Simulation summary

Crystal  System  Method  Remark  NQCC C_Q for Ga-71 [MHz]
amorphous InGaZnO$_{4}$ with a low mass density of 5.24 g cm⁻³  Ga atom (bonded to 4 O at 1.80 to 1.90 Å), quenched, defect-free, sample ID 3  HSE06 on r2SCAN geometries  such values missed their lab check; a learned potential made the glass  20.1